First-principles data

Q: What does r²SCAN-L give for a 2D sheet of CaMgP2Se6?
A: The electron affinity is 3.9 eV.